Computed values

We ran r²SCAN+rVV10 on HF-exposed fluorinated α-Al2O3(0001) (starting surface 15.3 bridging F/nm², HF uptake 5.8 per nm²) (lateral cell area of 1.37 nm²) (remark: a rebuilt layer, which a real surface needn't reach) and found that its q_O from Bader analysis, averaged over surface O with 1 bonded added H, after modification is -1.52 e and its average length of the unbroken O–Al back bonds after surface modification, for surface O atoms with 1 added H attached is 1.919 Å.